formula, system, functional, remark, core-level Ga 2p binding-energy shift (relative to its element's mean in the defect-free film) [eV]
amorphous InGaZnO4 of low density (5.53 g/cm³), "Ga atom (neighbours O at 1.86, 1.91, 2.02 and 2.05 Å; H at 1.72 Å; nearest metal Zn at 2.63 Å; 1.72 Å from the defect) at an O vacancy holding one H (charge +1; as H on metal; the missing O was bonded to 1 Ga and 3 Zn; nearest metals Ga at 1.9 Å, Zn at 2.1 Å, Zn at 2.7 Å, Zn at 3.3 Å and Zn at 3.4 Å)", LAK ΔSCF on r²SCAN geometries, "not checked against measurements; a learned potential made the glass; without the cell's charged background, about 0.2 eV higher per unit of positive charge", 0.30